When ordered Ga0.2Al0.8N [#71] (-1.5% uniaxial strain parallel to [010]) is calculated with GGA-PBEsol, the volume is 8.5 Å³/atom.